Computed values

Within HSE06 + transition-state theory with a kT/h prefactor, a near-interface O_3≡Si• defect in the nitrided SiO₂/Si-strained Si₀.₇₅Ge₀.₂₅(110) stack (6.1 Å into the amorphous SiO2 from interface 1, total charge +1, reaction: Si-H + H on an anion → bare Si + H2) (remark: one path at one site in one model; this method missed its lab check) is found to have a lg(kf/s⁻¹), ZPE-corrected, at 125 °C of 7.4, a lg(kf/s⁻¹), ZPE-corrected, at 400 °C of 9.9, a decadic logarithm of the ZPVE-corrected rate constant of the reverse reaction in s⁻¹ at 125 °C of 10.9 and a decadic logarithm of the ZPVE-corrected rate constant of the reverse reaction in s⁻¹ at 400 °C of 11.9.

Within HISS + transition-state theory with a kT/h prefactor, silicon dangling bond with two Si neighbors and one O neighbor, near the interface between Si(001) and SiO₂ (1.2 Å into the Si from interface 1, total charge 0, reaction: Si-H + HCl → Si-Cl + H2) (remark: one path at one site in one model; the reactants have a lower arrangement; not checked against measurements) is found to have a lg(kf/s⁻¹), ZPE-corrected, at 125 °C of 0.1 and a lg(kf/s⁻¹), ZPE-corrected, at 400 °C of 5.6.

a dangling bond on Si bonded to two C and one O, near the interface between SiO₂ and the underlying 3C-SiC(001) (0.8 Å into the 3C-SiC from interface 1, total charge 0, reaction: Si• + H2 → Si-H + H) was studied in r2SCAN + transition-state theory with a kT/h prefactor (remark: one path at one site in one model; the reactants have a lower arrangement; the same calculation in HSE06 missed its lab check), where its lg(kf/s⁻¹), ZPE-corrected, at 125 °C equals 5.8 and its lg(kf/s⁻¹), ZPE-corrected, at 400 °C equals 8.9.